Computed values

compound	symmetry	theory	plasma frequency ω_p [eV]	Fermi velocity v_F (rms) [×10⁵ m/s]	figure of merit ρ_0λ [×10⁻¹⁶ Ω m²]	smallest intraband plasma frequency [eV]	ħω_p (max) [eV]	ρλ product along the best axis [×10⁻¹⁶ Ω m²]
La3CuGa3Ge2	P-62m	r2SCAN	2.87	3.91	24.7	2.80	2.91	23.6
Tm2Re3Si5	P4/mnc	r2SCAN	2.07	2.70	34.0	1.27	3.10	16.4
Fe3Rh12Ga	P4/mmm	r2SCAN	4.18	3.40	10.8	3.57	4.45	9.77
Ca2MgAu2In3	Cm	r2SCAN	4.26	7.00	20.5	4.01	4.63	17.7